* conversion of adsorbed Rh(acac)(CO)<sub>2</sub> into Rh(CH<sub>3</sub>C(O)CHC(CH<sub>2</sub>)O)(CO)<sub>2</sub>* and H* on Rh(211) pre-covered with 7.9 NH species nm⁻², 1.78 nm² cell, acac: acetylacetonate: harmonic transition-state theory on rev-vdW-DF2 (remark: this method missed its lab check on clean surfaces' barriers; may be too fast, as any rise to the separated fragments isn't counted) log10 of the forward rate constant in s⁻¹ (200 °C) -1.9, log10 of the forward rate constant in s⁻¹ (300 °C) 0.5, log10 of the forward rate constant in s⁻¹ (400 °C) 2.2, log10 of the reaction probability per collision from the gas (300 °C, if the layer doesn't block it) -2.4
* decomposition of surface-bound (CH<sub>3</sub>)<sub>3</sub>CNH<sub>2</sub> to surface-bound (CH<sub>3</sub>)<sub>3</sub>CNH and H on Mo(110) with 1.7 coadsorbed C<sub>6</sub>H<sub>6</sub> per nm², 1.75 nm² cell: harmonic transition-state theory on optB88-vdW//rev-vdW-DF2 (remark: the same calculation in rev-vdW-DF2 missed its lab check on clean surfaces' barriers; may be too fast, as any rise to the separated fragments isn't counted) log10 of the forward rate constant in s⁻¹ (200 °C) 5.9, log10 of the forward rate constant in s⁻¹ (300 °C) 7.1, log10 of the forward rate constant in s⁻¹ (400 °C) 7.9